paired Al_Hf and V_O at the 180° DW on (010) in o-HfO2 (Pca2_1), same tetragonal distortion in both domains, no polar-layer offset, q = +1, complex at nonpolar parent coordinates (0, 0, 0) and (-0.25, -0.25, -0.25), 3-coordinate O site, 53 Å² of DW per complex, DW motion without O leaving its cation tetrahedron | HSE06 on r2SCAN+rVV10 geometries (remark: not checked against measurements; the defect partly reverses its neighbours; the wall slides freely from some places; only estimated from the clean wall's barrier; uncorrected for its images' field, which can attract the wall) | overall energy barrier for the domain wall to pass the defect, easier direction 1.116 eV | overall energy barrier for the domain wall to pass the defect, harder direction 1.722 eV
Si in place of Hf at the 180° domain wall on (110) in polar orthorhombic (Pca21) Hf0.5Zr0.5O2, with the tetragonal pattern reversed and the polar layers in register, cations ordered in planes that alternate along c, charge 0, defect at (0, 0, 0) of the non-polar parent's cell, one defect per 74 Å² of wall, wall moving with oxygen crossing the cation plane | PBEsol on r2SCAN+rVV10 geometries (remark: not checked against measurements; depends on the cell's width) | overall energy barrier for the domain wall to pass the defect, easier direction 0.731 eV | overall energy barrier for the domain wall to pass the defect, harder direction 0.906 eV | ΔE‡ for motion of the undefected domain wall, same area of wall 0.256 eV
tetragonal PbTiO3:F (F_O at a head-to-tail 90° DW, wall plane (101)), defect at (0.5, 0, 0.5) in the nonpolar prototype cell, charge +1, areal density on the wall of 1 per 89 Å² | PBEsol on r2SCAN+rVV10 geometries (remark: not checked against measurements; the periodic cell distorts the wall's potential step; uncorrected for its images' field, which can attract the wall; a lower bound) | overall energy barrier for the domain wall to pass the defect, easier direction 0.114 eV | overall energy barrier for the domain wall to pass the defect, harder direction 0.181 eV
Y_Al–O_N pair at the 180° (11-20) domain wall in wurtzite AlN, armchair inversion domain boundary, charge state +1, defect pair at (0.333, 0.667, 0) and (-0.333, 0.333, 0) in the nonpolar parent cell, wall area 107 Å² per pair, wall kept planar during motion | LDA on r2SCAN+rVV10 geometries (remark: not checked against measurements; uncorrected for its images' field, which can attract the wall) | overall energy barrier for the domain wall to pass the defect, easier direction 2.091 eV | overall energy barrier for the domain wall to pass the defect, harder direction 2.139 eV
vacancy of O at the head-to-tail 90° domain wall on (101) in tetragonal PbTiO3, defect at (0, 0.5, 0.5) in the nonpolar prototype cell, charge +2, areal density on the wall of 1 per 89 Å² | r2SCAN on r2SCAN+rVV10 geometries (remark: not checked against measurements; the periodic cell distorts the wall's potential step; uncorrected for its images' field, which can attract the wall; a lower bound) | overall energy barrier for the domain wall to pass the defect, easier direction 0.114 eV | overall energy barrier for the domain wall to pass the defect, harder direction 0.378 eV
associated pair of Mg-on-Al and Hf-on-Al defects in wurtzite AlN, located at the 180° domain wall with wall plane (21-30), IDB* structure, kink-kink separation 2.5 cells, kink-mediated wall motion using the existing kinks, charge q = 0, defect at (0.333, 0.667, 0) + (-0.333, 0.333, -0.5) in nonpolar-parent fractional coordinates, areal density 1/(82 Å²) on the wall | r2SCAN+rVV10 (remark: not checked against measurements) | overall energy barrier for the domain wall to pass the defect, easier direction 1.119 eV | overall energy barrier for the domain wall to pass the defect, harder direction 1.234 eV | ΔE‡ for motion of the undefected domain wall, same area of wall 1.025 eV
paired Y_Hf and V_O at the 180° DW on (010) in o-Hf0.5Zr0.5O2 (Pca2_1), tetragonal displacement pattern kept, polar layers unshifted, cations ordered on alternate (001) planes, +1 charge state, defect at (x, y, z) = (0, 0, 0) and (0.25, -0.25, 0.25) of the nonpolar parent cell, 3-fold O site, areal defect density 1/(53 Å²) on the wall, which moves with no O leaving its cation tetrahedron | r2SCAN+rVV10 (remark: not checked against measurements; the wall slides freely from some places; a well on the path isn't counted; uncorrected for its images' field, which can attract the wall) | overall energy barrier for the domain wall to pass the defect, easier direction 0.641 eV | overall energy barrier for the domain wall to pass the defect, harder direction 0.723 eV
gadolinium substituted on the hafnium site at the 180° domain wall on (010) in ferroelectric Pca2_1 Hf0.5Zr0.5O2, wall preserving the tetragonal pattern and polar-layer registry, alternating cation layers stacked along c, defect of charge -1 at (0, 0, 0) in the nonpolar parent cell, one per 53 Å² of wall, oxygen shifting only within its metal tetrahedron as the wall advances | HSE06 on r2SCAN+rVV10 geometries (remark: not checked against measurements; uncorrected for its images' field, which can attract the wall) | overall energy barrier for the domain wall to pass the defect, easier direction 0.298 eV | overall energy barrier for the domain wall to pass the defect, harder direction 0.422 eV
N-on-O substitutional defect at a head-to-tail 90° domain wall parallel to (011) in polar o-phase (Pca21) HfO2, a twin that exchanges b and c, by the operation (a,c,b), charge -1, defect at (0.25, 0.75, 0.25) of the non-polar parent's cell, O site 3-fold in one domain and 4-fold in the other, one defect per 74 Å² of wall, wall moving with oxygen staying in its cation tetrahedron | LDA on r2SCAN+rVV10 geometries (remark: not checked against measurements; the periodic cell distorts the wall's potential step; the wall slides freely from some places; uncorrected for its images' field, which can attract the wall) | overall energy barrier for the domain wall to pass the defect, easier direction 0.164 eV | overall energy barrier for the domain wall to pass the defect, harder direction 0.599 eV
Sc in place of Al paired with Sc in place of Al at the 180° domain wall on (11-20) in wurtzite AlN, the armchair inversion boundary, charge 0, defect at (0.333, 0.667, 0) and (-0.667, -0.333, 0) of the non-polar parent's cell, one defect per 107 Å² of wall, wall moving held flat | r2SCAN on r2SCAN+rVV10 geometries (remark: not checked against measurements) | overall energy barrier for the domain wall to pass the defect, easier direction 2.179 eV | overall energy barrier for the domain wall to pass the defect, harder direction 2.179 eV | ΔE‡ for motion of the undefected domain wall, same area of wall 2.048 eV
Y in place of Hf at the 180° domain wall on (010) in polar orthorhombic (Pca21) HfO2, with the tetragonal pattern kept and the polar layers in register, charge -1, defect at (0, 0, 0) of the non-polar parent's cell, one defect per 53 Å² of wall, wall moving with oxygen staying in its cation tetrahedron | HSE06 on r2SCAN+rVV10 geometries (remark: not checked against measurements; a well on the path isn't counted; uncorrected for its images' field, which can attract the wall) | overall energy barrier for the domain wall to pass the defect, easier direction 0.387 eV | overall energy barrier for the domain wall to pass the defect, harder direction 0.409 eV
lanthanum substituted on the hafnium site at the 180° domain wall on (100) in ferroelectric Pca2_1 HfO2, defect of charge -1 at (0, 0, 0) in paraelectric parent coordinates, one per 51 Å² of wall, tetragonal pattern unreversed, polar layers unshifted, oxygen staying within its cation tetrahedron as the wall advances | r2SCAN+rVV10 (remark: not checked against measurements; the wall slides freely from some places; the fixed cell favours places midway through a step; depends on the cell's width; uncorrected for its images' field, which can attract the wall) | overall energy barrier for the domain wall to pass the defect, easier direction 0.491 eV | overall energy barrier for the domain wall to pass the defect, harder direction 0.500 eV
a vacancy of Ga paired with O in place of N at the 180° domain wall on (10-10) in wurtzite GaN, the zigzag inversion boundary IDB*, charge -2, defect at (0.333, 0.667, 0) and (-0.333, 0.333, 0) of the non-polar parent's cell, one defect per 99 Å² of wall, wall moving held flat | LDA on r2SCAN+rVV10 geometries (remark: not checked against measurements; uncorrected for its images' field, which can attract the wall) | overall energy barrier for the domain wall to pass the defect, easier direction 4.175 eV | overall energy barrier for the domain wall to pass the defect, harder direction 4.239 eV
O vacancy at the 180° domain wall on (010) in polar orthorhombic (Pca2₁) Hf0.5Zr0.5O2, same sign of tetragonal distortion in both domains, no polar-layer offset, cations layered along [001], defect of charge +2 at fractional coordinates (0.25, 0.25, 0.25) of the paraelectric parent, 4-coordinated oxygen site, wall area 53 Å² per defect, oxygen stays within its cation tetrahedron as the wall moves | PBEsol on r2SCAN+rVV10 geometries (remark: not checked against measurements; the wall slides freely from some places; uncorrected for its images' field, which can attract the wall) | overall energy barrier for the domain wall to pass the defect, easier direction 0.863 eV | overall energy barrier for the domain wall to pass the defect, harder direction 0.929 eV
a vacancy of O at the 180° domain wall on (100) in polar orthorhombic (Pca21) HfO2, with the tetragonal pattern reversed and the polar layers in register, charge 0, defect at (0.25, 0.75, 0.25) of the non-polar parent's cell, 3-fold O site, one defect per 51 Å² of wall, wall moving with oxygen crossing the cation plane | r2SCAN+rVV10 (remark: not checked against measurements; the wall slides freely from some places) | overall energy barrier for the domain wall to pass the defect, easier direction 0.416 eV | overall energy barrier for the domain wall to pass the defect, harder direction 0.443 eV
silicon substituted on the zirconium site at the 180° domain wall on (100) in ferroelectric Pca2_1 ZrO2, defect of charge 0 at (0, 0, 0) in paraelectric parent coordinates, one per 51 Å² of wall, tetragonal pattern unreversed, polar layers unshifted, oxygen staying within its cation tetrahedron as the wall advances | r2SCAN on r2SCAN+rVV10 geometries (remark: not checked against measurements; the defect partly reverses its neighbours; the wall slides freely from some places; the fixed cell favours places midway through a step; depends on the cell's width; a well on the path isn't counted; only estimated from the clean wall's barrier) | overall energy barrier for the domain wall to pass the defect, easier direction 0.502 eV | overall energy barrier for the domain wall to pass the defect, harder direction 0.899 eV
Sc in place of Al paired with O in place of N at the 180° domain wall on (10-10) in wurtzite AlN, the zigzag inversion boundary IDB*, charge +1, defect at (0.333, 0.667, 0) and (-0.333, 0.333, 0) of the non-polar parent's cell, one defect per 93 Å² of wall, wall moving held flat | LDA on r2SCAN+rVV10 geometries (remark: not checked against measurements; uncorrected for its images' field, which can attract the wall) | overall energy barrier for the domain wall to pass the defect, easier direction 3.192 eV | overall energy barrier for the domain wall to pass the defect, harder direction 3.225 eV
germanium substituted on the zirconium site at the 180° domain wall on (010) in ferroelectric Pca2_1 ZrO2, defect of charge 0 at (0, 0, 0) in paraelectric parent coordinates, one per 54 Å² of wall, tetragonal pattern unreversed, polar layers unshifted, oxygen staying within its cation tetrahedron as the wall advances | HSE06 on r2SCAN+rVV10 geometries (remark: not checked against measurements; the wall slides freely from some places) | overall energy barrier for the domain wall to pass the defect, easier direction 0.702 eV | overall energy barrier for the domain wall to pass the defect, harder direction 0.703 eV
Mg_Al–O_N pair at the 180° (10-10) domain wall in wurtzite AlN, IDB* zigzag inversion boundary, net charge 0 on the defect, crystal coordinates (0.333, 0.667, 0) and (-0.333, 0.333, 0) in the non-polar parent cell, defect density on the wall 1 per 93 Å², wall moving as a whole flat front | r2SCAN+rVV10 (remark: not checked against measurements) | overall energy barrier for the domain wall to pass the defect, easier direction 3.317 eV | overall energy barrier for the domain wall to pass the defect, harder direction 3.339 eV | ΔE‡ for motion of the undefected domain wall, same area of wall 3.109 eV
Mg in place of Al paired with a vacancy of N at the 180° domain wall on (10-10) in wurtzite AlN, the zigzag inversion boundary IDB*, charge +2, defect at (0.333, 0.667, 0) and (-0.333, 0.333, 0) of the non-polar parent's cell, one defect per 93 Å² of wall, wall moving held flat | HSE06 on r2SCAN+rVV10 geometries (remark: not checked against measurements; uncorrected for its images' field, which can attract the wall) | overall energy barrier for the domain wall to pass the defect, easier direction 3.647 eV | overall energy barrier for the domain wall to pass the defect, harder direction 3.981 eV
O vacancy at the 180° domain wall on (100) in polar orthorhombic (Pca2₁) ZrO2, with the tetragonal pattern reversed and the polar layers in register, charge 0, defect at (0.25, 0.75, 0.25) of the non-polar parent's cell, 3-fold O site, one defect per 51 Å² of wall, wall moving with oxygen crossing the cation plane | PBEsol on r2SCAN+rVV10 geometries (remark: not checked against measurements; the wall slides freely from some places) | overall energy barrier for the domain wall to pass the defect, easier direction 0.426 eV | overall energy barrier for the domain wall to pass the defect, harder direction 0.460 eV
paired La_Zr and V_O at the 180° DW on (100) in o-ZrO2 (Pca2_1), with the tetragonal pattern reversed and the polar layers in register, charge +1, defect at (0, 0, 0) and (0.25, -0.25, -0.25) of the non-polar parent's cell, 3-fold O site, one defect per 51 Å² of wall, wall moving with oxygen crossing the cation plane | PBEsol on r2SCAN+rVV10 geometries (remark: not checked against measurements; the wall slides freely from some places; uncorrected for its images' field, which can attract the wall) | overall energy barrier for the domain wall to pass the defect, easier direction 0.951 eV | overall energy barrier for the domain wall to pass the defect, harder direction 1.151 eV
Al in place of Hf at the 180° domain wall on (100) in polar orthorhombic (Pca21) Hf0.5Zr0.5O2, with the tetragonal pattern reversed and the polar layers in register, cations ordered in planes that alternate along c, charge -1, defect at (0, 0, 0) of the non-polar parent's cell, one defect per 51 Å² of wall, wall moving with oxygen crossing the cation plane | r2SCAN on r2SCAN+rVV10 geometries (remark: not checked against measurements; the wall slides freely from some places; uncorrected for its images' field, which can attract the wall) | overall energy barrier for the domain wall to pass the defect, easier direction 0.358 eV | overall energy barrier for the domain wall to pass the defect, harder direction 0.526 eV
K in place of Pb at the head-to-tail 90° domain wall on (101) in tetragonal PbTiO3, charge -1, defect at (0, 0, 0) of the non-polar parent's cell, one defect per 89 Å² of wall | r2SCAN+rVV10 (remark: not checked against measurements; the periodic cell distorts the wall's potential step; uncorrected for its images' field, which can attract the wall; a lower bound) | overall energy barrier for the domain wall to pass the defect, easier direction 0.127 eV | overall energy barrier for the domain wall to pass the defect, harder direction 0.180 eV